Simulation summary

At the r2SCAN+U level, La6O30W7 (R-3) shows a magnetization M of 0.00 μB/atom.
At the r2SCAN level, the (130) surface of Zr3GaN (Cmcm) (remark: on (130), with the saddle 0.58 eV below the gas) shows an Ea(H2O(g) dissociative adsorption, r2SCAN) of 0.00 eV.
According to HSE06, As2SeTe2 (R-3m) has a theoretical Eg^dir of 0.94 eV and a theoretical band gap in the presence of spin-orbit coupling of 0.65 eV. In experiments on As2SeTe2 (amorphous), the optical gap is 0.83 eV (298 K, glass; edge at 15% transmission, 0.178 cm thick (absorption about 8 cm-1), optical transmission).
At the r2SCAN+rVV10 level, H3N4O12Rb (P6_3) shows a formation enthalpy of -0.65 eV per atom.